Calculated properties

Within r2SCAN+rVV10, triclinic C15H15AsMoO3Si in P-1 is found to have an average Mo Bader charge of 1.30 e, an average H Bader charge of 0.05 e, an average Si Bader charge of 2.93 e, an average C Bader charge of -0.13 e, an average As Bader charge of 0.74 e and an average O Bader charge of -1.23 e. monoclinic Ag2Bi3LiS6 in C2/m was studied in r2SCAN meta-GGA, where its average Li Bader charge equals 0.91 e, its average Ag Bader charge equals 0.49 e, its average Bi Bader charge equals 1.34 e and its average S Bader charge equals -0.99 e. monoclinic Ga3MgZn in P2_1/m was studied in r2SCAN meta-GGA, where its average Mg Bader charge equals 1.54 e, its average Zn Bader charge equals -0.53 e and its average Ga Bader charge equals -0.33 e. orthorhombic Sb2Sn2Y5 in Cmce was studied in r2SCAN+rVV10, where its average Y Bader charge equals 1.56 e, its average Sn Bader charge equals -1.97 e and its average Sb Bader charge equals -1.92 e. monoclinic As4Ni2Pd2TiZr2 in Pm was studied in r2SCAN meta-GGA, where its average Zr Bader charge equals 1.65 e, its average Ti Bader charge equals 1.43 e, its average Ni Bader charge equals -0.15 e, its average Pd Bader charge equals -0.51 e and its average As Bader charge equals -0.85 e. tetragonal Al4EuPdSi2 in P4/mmm was studied in r2SCAN meta-GGA, where its average Eu Bader charge equals 1.27 e, its average Pd Bader charge equals -3.95 e, its average Al Bader charge equals 1.68 e and its average Si Bader charge equals -2.03 e. tetragonal CrMo4Nb5 in P4/mmm was studied in r2SCAN meta-GGA, where its average Nb Bader charge equals 0.53 e, its average Mo Bader charge equals -0.59 e and its average Cr Bader charge equals -0.29 e. Within r2SCAN+rVV10, monoclinic Br6RbTcTl in C2/c is found to have an average Rb Bader charge of 0.86 e, an average Tl Bader charge of 0.72 e, an average Tc Bader charge of 1.44 e and an average Br Bader charge of -0.50 e.